Simulation summary

r2SCAN on HSE06 geometries predicts that the Cuᵢ–Sc_Hf pair in monoclinic HfO₂ (charge -1, spin 1/2, about C1 symmetry, nucleus: Hf with 7 O at 2.09 to 2.30 Å and 1 Cu at 2.58 Å, 2.58 Å from the atom with the most spin) (remark: hardly checked against measurements for such a metal; this charge is never the stable one; the orbital term is left out, and may be large; the isotropic part lacks core polarization) has an isotropic hyperfine coupling constant of ¹⁷⁷Hf of 29.4 MHz and a dipolar ¹⁷⁷Hf hyperfine coupling constant T (A∥ = a_iso + 2T) of 7.83 MHz.